Relaxed structures from a DFT study of Si2Cl6 adsorbed on Si-terminated CoSi2(111) precovered with 3.4 acac per nm²

They can include metastable forms and reference structures, such as a clean host or a free molecule. Learned potentials proposed many of the starting structures, and made any amorphous part.

A slab (C25Co48H35O10Si96), relaxed in rev-vdW-DF2 with the first 72 atoms held:
214
Lattice="13.1029 0 0 -6.5515 11.3475 0 0 0 32.5" pbc="T T F"
Si 4.368 0 6
Si 10.919 0 6
Si 1.092 1.891 6
Si 7.643 1.891 6
Si -2.184 3.783 6
Si 4.368 3.783 6
Si 1.092 5.674 6
Si 7.643 5.674 6
Si -2.184 7.565 6
Si 4.368 7.565 6
Si -5.46 9.456 6
Si 1.092 9.456 6
Co 2.184 0 6.772
Co 8.735 0 6.772
Co -1.092 1.891 6.772
Co 5.46 1.891 6.772
Co 2.184 3.783 6.772
Co 8.735 3.783 6.772
Co -1.092 5.674 6.772
Co 5.459 5.674 6.772
Co -4.368 7.565 6.772
Co 2.184 7.565 6.772
Co -1.092 9.456 6.772
Co 5.459 9.456 6.772
Si 0 0 7.544
Si 6.551 0 7.544
Si 3.276 1.891 7.544
Si 9.827 1.891 7.544
Si 0 3.783 7.544
Si 6.551 3.783 7.544
Si -3.276 5.674 7.544
Si 3.276 5.674 7.544
Si 0 7.565 7.544
Si 6.551 7.565 7.544
Si -3.276 9.456 7.544
Si 3.276 9.456 7.544
Si 2.184 0 9.088
Si 8.735 0 9.088
Si -1.092 1.891 9.088
Si 5.46 1.891 9.088
Si 2.184 3.783 9.088
Si 8.735 3.783 9.088
Si -1.092 5.674 9.088
Si 5.459 5.674 9.088
Si -4.368 7.565 9.088
Si 2.184 7.565 9.088
Si -1.092 9.456 9.088
Si 5.459 9.456 9.088
Co 0 0 9.861
Co 6.551 0 9.861
Co 3.276 1.891 9.861
Co 9.827 1.891 9.861
Co 0 3.783 9.861
Co 6.551 3.783 9.861
Co -3.276 5.674 9.861
Co 3.276 5.674 9.861
Co 0 7.565 9.861
Co 6.551 7.565 9.861
Co -3.276 9.456 9.861
Co 3.276 9.456 9.861
Si 4.368 0 10.633
Si 10.919 0 10.633
Si 1.092 1.891 10.633
Si 7.643 1.891 10.633
Si -2.184 3.783 10.633
Si 4.368 3.783 10.633
Si 1.092 5.674 10.633
Si 7.643 5.674 10.633
Si -2.184 7.565 10.633
Si 4.368 7.565 10.633
Si -5.46 9.456 10.633
Si 1.092 9.456 10.633
Si -0.004 0.015 12.134
Si 3.29 1.901 12.129
Si 9.838 1.899 12.139
Si -0.003 3.785 12.135
Si 6.565 3.804 12.134
Si 3.285 5.707 12.146
Si 9.824 5.671 12.14
Si 6.538 7.587 12.143
Si -3.26 9.469 12.136
Si 0.019 11.333 12.14
Si 0.02 7.591 12.161
Si 3.268 9.462 12.151
Co -2.169 7.578 12.949
Co 4.405 0.006 13.016
Co 10.929 0.024 13.017
Co 1.106 1.924 13.001
Co 7.663 1.914 12.993
Co -2.174 3.799 13.003
Co 4.392 3.824 12.989
Co 1.103 5.695 12.977
Co 7.65 5.709 12.999
Co -5.457 9.484 13.007
Co 4.359 7.599 13.064
Co 1.102 9.468 13.091
Si 2.199 0.021 13.474
Si 5.469 1.909 13.485
Si 2.197 3.797 13.512
Si 8.733 3.792 13.54
Si -1.083 5.679 13.534
Si -4.355 7.587 13.519
Si 8.743 0.013 13.561
Si -1.09 1.895 13.562
Si 5.453 5.69 13.567
Si 2.173 7.545 13.633
Si -1.097 9.431 13.623
Si 5.456 9.472 13.563
Si 7.251 1.262 15.236
Si 3.996 3.129 15.246
Si 0.755 5.012 15.233
Si 7.249 5.05 15.23
Si -2.512 6.973 15.199
Si -2.584 10.667 15.244
Si 0.696 1.221 15.254
Si 10.545 3.143 15.251
Si 3.987 6.896 15.322
Si 0.74 8.805 15.337
Si 7.231 8.774 15.253
Si 3.997 10.72 15.283
Co -4.791 10.646 15.511
Co 5.041 1.199 15.553
Co 1.82 3.065 15.608
Co 11.625 1.253 15.732
Co 8.33 3.151 15.691
Co -1.458 5.028 15.694
Co 5.068 4.992 15.72
Co 8.389 6.911 15.659
Co 5.042 8.79 15.707
Co 1.796 10.712 15.71
Co 1.812 6.871 15.836
Co -1.447 8.831 15.855
Si 9.457 5.052 16.437
Si 2.876 1.147 16.521
Si 6.139 3.084 16.545
Si -3.687 8.823 16.527
Si 9.392 1.282 16.582
Si -0.339 3.146 16.552
Si -0.375 6.918 16.553
Si 6.23 6.869 16.574
Si 6.224 10.647 16.565
Si -0.383 10.768 16.63
Si 2.867 4.914 16.665
Si 2.85 8.831 16.658
H 4.149 10.988 17.921
H 4.258 7.219 17.964
O 2.833 0.761 18.197
O 5.959 2.586 18.203
O 0.135 3.404 18.241
O -3.927 9.291 18.174
O 6.606 6.854 18.325
O 6.532 10.631 18.349
O -0.409 11.17 18.308
O 9.208 1.523 18.38
O 2.908 4.687 18.419
O 2.617 8.919 18.471
H -1.935 5.311 18.561
C 10.988 0.124 18.853
C 4.537 7.702 18.901
C -0.115 4.367 19.111
H 7.88 4.198 19.225
C 5.859 7.461 19.238
C 5.747 11.217 19.229
C 10.085 1.099 19.265
H -1.873 7.834 19.262
C -3.326 9.372 19.334
C 3.11 0.54 19.448
C 6.544 2.561 19.372
H -2.154 3.784 19.394
C -1.538 4.692 19.394
C 3.535 8.56 19.352
C 6.482 0.06 19.544
C 2.313 4.963 19.558
H -3.49 7.277 19.716
H 6.271 4.635 19.797
C 0.93 4.996 19.794
H 0.751 9.47 19.843
H 3.97 2.426 19.903
C 7.052 3.863 19.885
C -2.768 8.096 19.866
C -3.227 10.604 19.986
C 6.669 1.351 20.061
H 2.241 2.32 20.236
H 7.24 8.742 20.229
C 3.19 1.76 20.303
H -1.658 5.245 20.336
H 0.108 1.375 20.434
H 4.105 5.832 20.371
C 0.136 10.197 20.395
C -0.146 0.3 20.499
C 6.617 7.86 20.458
C 10.037 1.745 20.616
H 9.362 2.607 20.6
H -0.834 9.716 20.589
H -5.758 11.098 20.633
C 3.249 5.229 20.702
H 0.633 5.527 20.703
H 7.305 7.045 20.732
C 3.335 9.059 20.744
H 2.955 10.087 20.733
H 11.034 2.077 20.938
H 7.407 3.801 20.923
H -2.478 8.161 20.924
H -2.895 10.582 21.026
H 7.021 1.407 21.092
H 3.648 4.277 21.091
H 5.973 8.085 21.315
H 2.586 8.426 21.256
H 4.261 9.018 21.329
H 12.306 0.155 21.372
H 9.675 1.03 21.374
H 3.409 1.524 21.353
H 0.603 10.442 21.359
H 2.733 5.734 21.531
